DFT results

polar o-phase (Pca21) Hf₀.₅Zr₀.₅O₂ (111) film with 8 layers of metal ions and vacuum on both sides, polarization along the c axis, alternating Hf/Zr layers, OH⁻ added to the positive side and H⁺ to the negative side, 1 of each per 45 Å² surface cell
functional: PBEsol on r2SCAN+rVV10 geometries
remark: not checked against measurements; sensitive to the arrangement of H
vacuum level difference between the polar faces (positive minus negative): 0.72 eV

polar o-phase (Pca21) HfO₂ (101) film with 12 layers of metal ions and vacuum on both sides, c as polar axis, positive polar surface functionalized with OH⁻ and negative one with H⁺, areal density 1 per 36 Å² each
functional: PBEsol on r2SCAN+rVV10 geometries
remark: not checked against measurements; sensitive to the arrangement of H
vacuum level difference between the polar faces (positive minus negative): 0.34 eV

polar o-phase (Pca21) ZrO₂ (011) film with 8 layers of metal ions and vacuum on both sides, c-axis polarization, 5 H₂O added to each side of the slab, in-plane cell area 38 Å²
functional: LDA on r2SCAN+rVV10 geometries
remark: not checked against measurements; some molecules are loosely bound and turn easily; sensitive to the arrangement of H
vacuum level difference between the polar faces (positive minus negative): -1.92 eV

free-standing wz-AlN(0001) (bulk space group P6_3mc, thickness of 6 cation layers), 2×2 cell (33 Å²), adsorbed ion pairs at 3 per cell, Cl⁻ on the positive face, H⁺ on the negative face
functional: r2SCAN+rVV10
remark: not checked against measurements; sensitive to the arrangement of H
vacuum level difference between the polar faces (positive minus negative): 4.43 eV

free-standing wz-ZnO(0001) (bulk space group P6_3mc, thickness of 4 cation layers), 2×2 cell (36 Å²), adsorbed ion pairs at 2 per cell, F⁻ on the positive face, H⁺ on the negative face
functional: r2SCAN+rVV10
remark: not checked against measurements; sensitive to the arrangement of H
vacuum level difference between the polar faces (positive minus negative): 1.87 eV